Simulation summary

Pd5AgSn3 (P63/mcm), (10-10) surface / RPBE / surface energy: 0.70 J/m²
CaCu5-type LaNi₅, (101̄1) surface / r2SCAN meta-GGA / surface energy: 1.93 J/m²
Pd₄Zn (R3̄m), (011̄8) surface / r2SCAN meta-GGA / surface energy: 1.51 J/m²
Hg₂₇OS₂₆ (F4̄3m), (311) surface / r2SCAN meta-GGA / surface energy: 0.37 J/m²